Calculated properties

* 4H-SiC, arsenic interstitial defect, 4H polytype, neutral, 1 unpaired electron(s), 1e20 defects/cm³: HSE06 (partly with r2SCAN force constants) + T-matrix and Boltzmann transport (remark: the same calculation in r2SCAN missed its lab check; leaves out scattering by the defect's spin or reorientation; from a small supercell, whose images affect the defect strongly) average defect scattering rate of 2 THz phonons from the force-constant difference alone 0.54 ns⁻¹, average defect scattering rate of 3 THz phonons from the force-constant difference alone 3.0 ns⁻¹, average defect scattering rate of 4 THz phonons from the force-constant difference alone 12 ns⁻¹, average defect scattering rate of 6 THz phonons from the force-constant difference alone 150 ns⁻¹, average defect scattering rate of 8 THz phonons from the force-constant difference alone 180 ns⁻¹, average defect scattering rate of 12 THz phonons from the force-constant difference alone 110 ns⁻¹
* amorphous In-Ga-Zn oxide (In:Ga:Zn = 1:1:4), O atom (bonded to 2 In and 2 Zn; 3.41 Å from the defect) (the lower in coupling of 2 such) at an O vacancy (charge +2; the missing O was bonded to 1 In, 1 Ga and 2 Zn; nearest metals Zn at 2.6 Å, In at 2.6 Å, Ga at 2.7 Å, Zn at 2.8 Å and Ga at 3.2 Å): r²SCAN (remark: such values missed their lab check; a learned potential made the glass) nuclear quadrupole coupling constant C_Q of ¹⁷O -3.01 MHz, η (EFG) 0.64